| Compound | Space group | System | Method | Calculated largest energy gap near the Fermi level [eV] | Calculated HOMO-LUMO energy gap ΔEHL [eV] |
|---|---|---|---|---|---|
| Zn₃Cd₃TeS₃Se₂ | Cm, monoclinic | neutral Va_S (site 3 of 3), 36-atom cell | DFT-HSE06 | 2.081 | 2.081 |